DFT results

Within DD-PBE0 on r2SCAN+rVV10 geometries, anatase TiO2 ((001) film at +0.5% biaxial strain, space group I41/amd) (remark: not checked against measurements) is found to have a calculated energy gap of 3.4 eV.
Li+Ga co-substituted rocksalt ZnO (cation-site fractions: 4.17% Li, 4.17% Ga) (zero external stress, random alloy modelled by one Zn44Li2Ga2O48 SQS) was studied in HSE06 on r2SCAN+rVV10 geometries (remark: this method missed its lab check), where its calculated energy gap (counting any defect levels) equals 2.8 eV.
tetragonal (P42/nmc) Hf0.5Zr0.5O2 (clamped to the polar phase's (001) plane at -3% biaxial strain, in its own lowest orientation, one quasi-random Hf16Zr16O64 cell) was studied in r2SCAN+rVV10 (remark: not checked against measurements), where its calculated energy gap equals 4.8 eV.
Within HSE06 on r2SCAN+rVV10 geometries, wurtzite AlN alloyed with Gd at 33.3% of the cation sites ((0001) thin film, in-plane biaxial strain +1%, one Al32Gd16N48 quasirandom supercell, homogeneous ferroelectric switching along the path through the planar h-BN-like configuration) (remark: 4f levels left out) is found to have a calculated energy gap (at the transition state) of 2.5 eV.
Within PBEsol, rock salt AlN with Ca on 25% of the cation sites and Ta on 12.5% of the cation sites (stress-free, one quasi-random Al30Ca12Ta6N48 cell) (remark: the same calculation in HSE06 missed its lab check) is found to have a calculated energy gap (counting any defect levels) of 1.4 eV.
Within HSE06 on r2SCAN+rVV10 geometries, polar orthorhombic (Pca21) HfO2 with Mn on 3.12% of the cation sites and compensating vacancies on 1.56% of the O sites (stress-free, one quasi-random Hf31MnO63 cell, uniform polarization reversal with oxygen crossing the cation planes, through Pbcm) is found to have a calculated energy gap (at the transition state) of 3.8 eV.
Within PBEsol, wurtzite AlN alloyed with Lu at 8.33% of the cation sites ((0001) film, -1% biaxial strain, one Al44Lu4N48 SQS) (remark: the same calculation in HSE06 missed its lab check) is found to have a calculated energy gap (counting any defect levels) of 3.8 eV.
Within PBEsol, In-doped layered hexagonal Al0.83Sc0.17N (8.33% of cation sites, layers held flat) (zero external stress, random alloy modelled by one Al36Sc8In4N48 SQS) (remark: the same calculation in HSE06 missed its lab check) is found to have a calculated energy gap (counting any defect levels) of 2.2 eV.
polar orthorhombic (Pca21) ZrO2 with La on 3.12% of the cation sites and Nb on 3.12% of the cation sites (zero external stress, random alloy modelled by one Zr30LaNbO64 SQS) was studied in LDA (remark: not checked against measurements), where its calculated energy gap (counting any defect levels) equals 3.1 eV.
Mg+Si co-substituted rocksalt GaN (cation-site fractions: 12.5% Mg, 12.5% Si) (zero external stress, random alloy modelled by one Ga36Mg6Si6N48 SQS) was studied in LDA (remark: the same calculation in HSE06 missed its lab check), where its calculated energy gap (counting any defect levels) equals 1.1 eV.
layered hexagonal Al0.75Sc0.25N (layers constrained to be planar) co-doped with 2.08% Mg on the cation sublattice and 2.08% O on the anion sublattice (zero external stress, random alloy modelled by one Al35Sc12MgN47O SQS) was studied in HSE06 on r2SCAN+rVV10 geometries (remark: this method missed its lab check), where its calculated energy gap (counting any defect levels) equals 3.0 eV.
Within LDA, SrHfO3 perovskite (2 Al_Hf + 1 O vacancy per 8 f.u.) (lowest arrangement found, stress-free, space group Amm2) (remark: not checked against measurements) is found to have a calculated energy gap of 3.4 eV.
wurtzite-type AlN with magnesium substituted on 4.17% and zirconium on 4.17% of the cation sites (zero pressure, single Al44Mg2Zr2N48 SQS realization, lowest switching path found with all atoms free to move independently, 48 f.u.) was studied in HSE06 on r2SCAN+rVV10 geometries, where its calculated energy gap (at the transition state) equals 4.7 eV.
monoclinic (P21/c) Hf0.5Zr0.5O2 with Sn on 37.5% of the cation sites (stress-free, one quasi-random Sn12Hf10Zr10O64 cell) was studied in HSE06 on r2SCAN+rVV10 geometries (remark: not checked against measurements; the monoclinic phase is strongly distorted), where its calculated energy gap (counting any defect levels) equals 4.9 eV.
Within LDA, SrHfO3 perovskite (1 Ca_Hf + 1 O vacancy per 8 f.u.) (most favorable arrangement found, P1 symmetry, no external stress) (remark: not checked against measurements) is found to have a calculated energy gap of 2.7 eV.
Within LDA, layered hexagonal (held flat) AlN with B on 16.7% of the cation sites, with the dopants filling adjacent basal planes in turn (stress-free, Al40B8N48 cell) (remark: the same calculation in HSE06 missed its lab check) is found to have a calculated energy gap (counting any defect levels) of 2.7 eV.
Within r2SCAN+rVV10, the 180° (010) wall between ferroelectric domains of Pca21 orthorhombic Hf0.5Zr0.5O2 (with the tetragonal pattern reversed and the polar layers in register, which is locally Pbca, cations ordered in planes that alternate along b) (remark: not checked against measurements) is found to have a calculated energy gap (of a single domain, on the supercell's k-mesh) of 4.6 eV, a calculated energy gap (with the walls, on the supercell's k-mesh) of 4.5 eV, a valence band edge relative to the single-domain value of -0.01 eV and an E_c − E_c(single domain) of -0.04 eV.
Within PBEsol, Hf0.5Zr0.5O2 in the antipolar Pbca structure with a cation-site Ti doping level of 9.38% (zero external stress, random alloy modelled by one Zr15Hf14Ti3O64 SQS) (remark: not checked against measurements) is found to have a calculated energy gap (counting any defect levels) of 3.0 eV.
Within r2SCAN+rVV10, rutile-phase TiO2 containing 2 Al in place of Ti and 1 vacant O site per 12 formula units (cell relaxed to zero stress, most favorable configuration found, in space group Pm) (remark: not checked against measurements) is found to have a calculated energy gap of 2.4 eV.
the nonpolar orthorhombic Pbcn polymorph of HfO2 at an Al cation fraction of 6.25% and a compensating O-vacancy site fraction of 1.56% (epitaxially strained to the (111) plane of the polar phase at +3% biaxial strain, in its own lowest-energy orientation, single Hf30Al2O63 SQS) was studied in r²SCAN (remark: not checked against measurements), where its calculated energy gap (counting any defect levels) equals 4.4 eV.
Within HSE06, wurtzite ZnS with Ca on 16.7% of the cation sites (stress-free, one quasi-random Zn40Ca8S48 cell) (remark: this method missed its lab check) is found to have a calculated energy gap (counting any defect levels) of 3.4 eV.
Within HSE06, wurtzite AlN alloyed with Sc at 41.7% of the cation sites (zero external stress, random alloy modelled by one Al28Sc20N48 SQS) (remark: this method missed its lab check) is found to have a calculated energy gap (counting any defect levels) of 4.5 eV.
Within LDA, SrZrO3 (space group Pnma) (remark: this method missed its lab check) is found to have a calculated energy gap of 3.8 eV.
layered hexagonal (held flat) Ga0.75Sc0.25N with B on 16.7% of the cation sites (stress-free, one quasi-random Ga28Sc12B8N48 cell) was studied in HSE06 on r2SCAN+rVV10 geometries (remark: this method missed its lab check), where its calculated energy gap (counting any defect levels) equals 2.9 eV.
Within HSE06 on r2SCAN+rVV10 geometries, wurtzite AlN alloyed with Ga at 83.3% of the cation sites (zero external stress, random alloy modelled by one Ga40Al8N48 SQS) (remark: this method missed its lab check) is found to have a calculated energy gap (counting any defect levels) of 3.6 eV.
wurtzite AlN with 6.25% Ca on the cation sublattice compensated by V_N on 2.08% of N sites (zero external stress, random alloy modelled by one Al45Ca3N47 SQS) was studied in LDA (remark: the same calculation in HSE06 missed its lab check), where its calculated energy gap (counting any defect levels) equals 1.6 eV.
Within r²SCAN, AlN (wurtzite), Hf content 6.25% of cation sites, compensating cation vacancies 2.08% of cation sites ((0001) film, 0% biaxial strain, one Al44Hf3N48 SQS) (remark: the same calculation in HSE06 missed its lab check) is found to have a calculated energy gap (counting any defect levels) of 3.2 eV.
Within HSE06 on r2SCAN+rVV10 geometries, wurtzite-type AlN with zinc substituted on 16.7% and hafnium on 16.7% of the cation sites (fully relaxed, one Al32Zn8Hf8N48 SQS, uniform switching through the layered hexagonal (P6_3/mmc) structure) is found to have a calculated energy gap (at the transition state) of 2.0 eV.
t-phase Hf0.5Zr0.5O2 (P42/nmc) with 3.12% Mg (cation-site basis) and 1.56% compensating O vacancies (O-site basis) (epitaxially strained to the (111) plane of the polar phase at +2% biaxial strain, in its own lowest-energy orientation, single Zr16Hf15MgO63 SQS) was studied in LDA (remark: not checked against measurements; the tetragonal cell is distorted, and is tetragonal only on average), where its calculated energy gap (counting any defect levels) equals 4.0 eV.
Within r2SCAN+rVV10, Si-doped rocksalt AlN with Si on 6.25% of cation sites and charge-compensating cation vacancies on 2.08% (zero external stress, random alloy modelled by one Al44Si3N48 SQS) (remark: the same calculation in HSE06 missed its lab check) is found to have a calculated energy gap (counting any defect levels) of 4.8 eV.
Within HSE06 on r2SCAN+rVV10 geometries, anatase TiO2 with 1 Mg for Ti and 2 interstitial H in 16 formula units (lowest arrangement found, stress-free, space group P1) (remark: not checked against measurements) is found to have a calculated energy gap of 3.7 eV.
Within LDA, polar orthorhombic (Pca21) ZrO2 with Ge on 6.25% of the cation sites (clamped to the polar phase's (111) plane at 0% biaxial strain, in its own lowest orientation, one quasi-random Zr30Ge2O64 cell) (remark: not checked against measurements) is found to have a calculated energy gap (counting any defect levels) of 3.7 eV.